Calculated properties

formula	system	functional	remark	net areal density of Ir atoms added per cycle at 200 °C [atoms/nm²]	net areal density of Ir atoms added per cycle at 300 °C [atoms/nm²]	net areal density of Ir atoms added per cycle at 400 °C [atoms/nm²]
thermal ALD of Ir on Ir(111) from IrCp(CO)2, then chd	doses: 10 Pa for 2 s then 100 Pa for 10 s, with 5 s purges, chd: 1,3-cyclohexadiene	a mean-field microkinetic model on rev-vdW-DF2 (worse than guessing on published processes)	this model missed its lab check; the precursor already loosens a ligand as it lands; the model has no sink for the precursor's carbon, so any that stays limits growth; no growth of Ir, with solid C favoured; that may be false, as this functional puts deposition too far uphill	0.00	0.00	0.00